According to BEEF-vdW, the neutral hydrogen interstitial (Hᵢ) in SnGe in Cm (36-atom host supercell, Ge-rich regime) (remark: doubtful: it includes the strain energy of another functional's geometry) has an E_f of 1.22 eV.

According to mBEEF, a neutral F interstitial in YSc3In2N6 in P3m1 (48-atom cell, from the pure elements) (remark: doubtful: it includes the strain energy of another functional's geometry) has an E_f of 0.55 eV.

At the hybrid DFT (HSE06) level, a neutral iron vacancy defect (Vac(Fe)) (next to 1 Co and 11 Ni) in Fe₃CoNi₈ in Cmmm (pure-element reservoirs, 24-atom supercell) (remark: doubtful: it includes the strain energy of another functional's geometry) shows an E_f of 2.58 eV.

According to r2SCAN+rVV10, a neutral cobalt-on-nitrogen antisite (Co(N)) in Y₂CoNiB₂N₂ in P-4m2 (pure-element reservoirs, 32-atom supercell) has an E_f of 5.97 eV.

According to DFT-PBEsol, a neutral C vacancy in Ti3SiCN in P-3m1 (48-atom cell, from the pure elements) has an E_f of 2.27 eV.

According to optB86b-vdW, a neutral Ta vacancy (site 2 of 3) in Ta7Nb9 in Pm-3m (32-atom cell, Nb-rich) (remark: doubtful: it includes the strain energy of another functional's geometry) has an E_f of 2.61 eV.

At the DFT-PBEsol level, a neutral H interstitial in SiGe in R3 (48-atom cell, Si-rich) (remark: doubtful) shows an E_f of 1.00 eV.

At the SevenNet-l3i5 (machine-learned potential) level, a neutral copper-on-aluminum antisite (Cu(Al)) (site 4 of 4) in CuAl₇ in P4/mmm (32-atom host supercell, Al-rich regime) shows an E_f of -0.43 eV.